{"compound": "bond cleavage in BH3* to yield BH2* and H* on Ir(111) with an acetylacetonate adlayer of 1.9 ligands nm⁻²", "system": "1.61 nm² cell, acac: acetylacetonate", "method": "rev-vdW-DF2", "remark": "this method missed its lab check on clean surfaces' barriers; any barrier to entering the layer is left out; the saddle is mainly another motion than the bond's breaking; further bonds break past the saddle", "transition-state energy referenced to the vapour-phase reactant [eV]": -2.62}
{"compound": "reaction MoCp(CO)2(NO)* → Mo(cyclo[CCHCHCHCH])(CO)2(NO)* + H* on Mo(321) precovered with 1.8 (Cp) per nm²", "system": "cell cross-section 1.67 nm^2", "method": "optB88-vdW//rev-vdW-DF2", "remark": "the same calculation in rev-vdW-DF2 missed its lab check on clean surfaces' barriers", "transition-state energy referenced to the vapour-phase reactant [eV]": -4.35, "change in transition-state energy from the clean surface, with both energies relative to the gas [eV]": 0.39}
{"compound": "(CH3)3CNH2* → CH3C(CH2)(CH3)NH2* + H* on Ru(0001) at a p-cymene precoverage of 0.6 nm⁻²", "system": "1.59 nm² cell, cymene: p-cymene", "method": "RPBE//rev-vdW-DF2", "remark": "any barrier to entering the layer is left out", "transition-state energy referenced to the vapour-phase reactant [eV]": 0.79}
{"compound": "the reaction Rh(Me-amd)(CO)2* → Rh(Me-amd)(CO)* + CO* on Rh(111) precovered with 5.1 C2H5 per nm²", "system": "1.57 nm² cell, Me-amd: N,N'-dimethylacetamidinate", "method": "optB88-vdW//rev-vdW-DF2", "remark": "the same calculation in rev-vdW-DF2 missed its lab check on clean surfaces' barriers; any barrier to entering the layer is left out", "transition-state energy referenced to the vapour-phase reactant [eV]": -1.48}